Computed values

amorphous In-Ga-Zn-O (In:Ga:Zn = 3:1:1), Ga atom (bonded to 5 O; 2.72 Å from the defect) at interstitial H (charge +1; as a hydroxyl; nearest metals In at 2.6 Å, Zn at 2.7 Å, In at 2.7 Å, Ga at 2.7 Å and In at 2.8 Å) / LAK on r2SCAN geometries (remark: such values missed their lab check; a learned potential made the glass) / quadrupole coupling C_Q of ⁷¹Ga: -16.2 MHz
AlN (space group P6₃mc), ordered Zn-for-Al substitution (1 per 8 Al sites), wurtzite structure, neutral Al7ZnN8 cell of symmetry P3m1 / PBEsol / mean lattice constant a (of the host's cell): 3.123 Å / mean lattice constant c (of the host's cell): 5.048 Å
polar orthorhombic (Pca21) ZrO2 with N on 3.12% of the anion sites and compensating vacancies on 1.56% of the O sites, (111) film at +2% biaxial strain, Zr32O61N2 cell, single domain, axis 1 the long one and 3 along the polarization as counted from fluorite / r2SCAN (remark: not checked against measurements) / piezoelectric constant d33,f of a clamped film (along its normal): 0.02 pm/V
AsPd₂ (space group Cmc2₁), r2SCAN structure, axes a < c < b / PBEsol / product ρλ of resistivity and mean free path (constant mean free path, along a): 25.0 ×10⁻¹⁶ Ω m² / product ρλ of resistivity and mean free path (constant mean free path, along b): 25.1 ×10⁻¹⁶ Ω m² / product ρλ of resistivity and mean free path (constant mean free path, along c): 25.5 ×10⁻¹⁶ Ω m² / product ρλ of resistivity and mean free path (constant mean free path, from the conductivity's mean over directions): 25.2 ×10⁻¹⁶ Ω m²
one added water molecule (whole or as two hydroxyls) in amorphous In-Zn oxide (In:Zn = 1:2) / HSE06 (remark: a learned potential made the glass; not checked against measurements, and a related check on crystals missed) / standard deviation over sites beside voids of the energy as two hydroxyls less that as the whole molecule: 0.41 eV
amorphous-phase InGaZnO₄, O atom (bonded to 2 In, 1 Ga and 1 Zn; 3.26 Å from the defect) at an O vacancy (charge +2; the missing O was bonded to 1 In, 1 Ga and 1 Zn; nearest metals Zn at 2.3 Å, In at 2.6 Å, Ga at 2.7 Å, Zn at 3.2 Å and In at 3.4 Å) / r2SCAN (remark: not checked against measurements; a learned potential made the glass; without the cell's charged background, about 0.2 eV higher per unit of positive charge; with the core hole its sign may differ) / initial-state O 1s binding-energy shift (relative to its element's mean in the defect-free film): 0.15 eV / initial-state O 1s binding-energy shift (relative to the same atom without the defect): -0.04 eV
AsGa, point defect Hᵢ, charge 0, spin 1/2, about C3v symmetry, nucleus: As with 4 Ga at 2.43 to 2.46 Å, 3.63 Å from the atom with the most spin, mean of 3 alike / PBEsol on HSE06 geometries (remark: this charge is never the stable one; the isotropic part lacks core polarization; in a test radical the isotropic part was over 25% off the all-electron value) / isotropic ⁷⁵As hyperfine coupling a: 57.2 MHz / axial ⁷⁵As hyperfine coupling b (A∥ = a + 2b): -0.66 MHz
amorphous In-Ga-Zn-O (In:Ga:Zn = 1:1:4), Zn atom (bonded to 4 O; 3.92 Å from the defect) at an O vacancy (charge 0; the missing O was bonded to 1 In and 3 Zn; nearest metals Zn at 1.5 Å, Zn at 1.7 Å, Zn at 1.8 Å, In at 2.3 Å and Zn at 3.3 Å) / r2SCAN (remark: not checked against measurements; a learned potential made the glass; with the core hole its sign may differ) / initial-state Zn 1s binding-energy shift (relative to its element's mean in the defect-free film): 0.15 eV / initial-state Zn 1s binding-energy shift (relative to the same atom without the defect): 0.12 eV